Computed values

* α-cristobalite SiO$_{2}$(101) with 4.9 × 10¹⁴ F atoms/cm², recoil ejection of F from the surface, PKA: outermost F, F-Si bonds to the surface: 1, polar angle 50° from the outward normal, random unblocked azimuth, 1.63 nm² cell, 0 K: DFT (r2SCAN) length of its F-Si bond to the surface (before the kick) 1.57 Å, Bader charge of the kicked F (before the kick) -0.83 e, mean Bader charge of the Si bonded to it (before the kick) 3.24 e